First-principles data

Ba$_{2}$SmSbO$_{6}$ (Fm$\bar{3}$m) by r²SCAN => formation energy -2.90 eV/atom
TaNbSe (P4/nmm) by r²SCAN+rVV10 => formation energy -0.62 eV/atom
Ba$_{2}$YGaTe$_{5}$ (Cmc2$_{1}$) by r²SCAN+rVV10 => formation energy -1.55 eV/atom
Hf2GaC (P63/mmc) by r²SCAN => formation energy -0.86 eV/atom
La$_{2}$BiTe (I4$_{1}$/amd) by r²SCAN+rVV10 => formation energy -1.60 eV/atom
Hf2MoAl3 (P63/mmc) by r²SCAN => formation energy -0.43 eV/atom
ScZr$_{3}$N$_{4}$ (R$\bar{3}$m) by r²SCAN => formation energy -2.02 eV/atom
Rh2UO6 (P42/mnm) by r²SCAN => formation energy -1.99 eV/atom
NaBaLaWO$_{6}$ (Pnnn) by r²SCAN => formation energy -2.86 eV/atom
BaLaNb$_{2}$O$_{6}$ (Cmmm) by r²SCAN => formation energy -3.06 eV/atom
ZrSnSe$_{4}$ (Imm2) by optB86b-vdW => formation energy -0.85 eV/atom
Cu3AsTe4 (I-42m) by r²SCAN => formation energy -0.06 eV/atom
MgV2Mo2S8 (Imm2) by r²SCAN => formation energy -1.07 eV/atom
BeGaAlTe$_{4}$ (I$\bar{4}$) by r²SCAN => formation energy -0.48 eV/atom
Mg2Si (Fm-3m) by r²SCAN => formation energy -0.20 eV/atom; vs experiment: formation enthalpy = -63.59 kJ/mol, or -0.2197 eV/atom (cubic)
LiAuTe (F$\bar{4}$3m) by r²SCAN => formation energy -0.62 eV/atom
RbMgBO$_{3}$ (P2$_{1}$3) by HSE => formation energy -2.49 eV/atom
Ba$_{3}$Ga$_{4}$O$_{9}$ (P$\bar{1}$) by PBE0 => formation energy -2.42 eV/atom
SrHgPb (P6$_{3}$mc) by r²SCAN+rVV10 => formation energy -0.60 eV/atom
Tb$_{3}$GaTe$_{2}$ (C2/m) by r²SCAN => formation energy -1.34 eV/atom
Zn$_{2}$PN$_{3}$ (Cmc2$_{1}$) by rev-vdW-DF2 => formation energy -0.47 eV/atom
PtTeI$_{2}$ (P2$_{1}$/m) by r²SCAN+rVV10 => formation energy -0.26 eV/atom
Ba3PtO4 (I4/mmm) by r²SCAN => formation energy -2.29 eV/atom
YAgAl2 (Cmcm) by r²SCAN => formation energy -0.43 eV/atom
Ca$_{2}$SnGeN$_{4}$ (Pmn2$_{1}$) by r²SCAN => formation energy -0.61 eV/atom
CuGa2AsTe2 (I-4m2) by r²SCAN+rVV10 => formation energy -0.34 eV/atom
Ag2CdGeSe3S (Cm) by r²SCAN+rVV10 => formation energy -0.36 eV/atom
BiSb3Te6 (R3m) by r²SCAN+rVV10 => formation energy -0.17 eV/atom
SmAuSn (P6$_{3}$mc) by r²SCAN => formation energy -0.94 eV/atom
Sc$_{3}$Ti$_{5}$N$_{8}$ (R$\bar{3}$m) by r²SCAN => formation energy -2.03 eV/atom
ScGeTe$_{4}$ (P$\bar{1}$) by HSE06+D3 => formation energy -0.57 eV/atom
Mg$_{2}$PtGa (P6$_{3}$/mmc) by r²SCAN => formation energy -0.71 eV/atom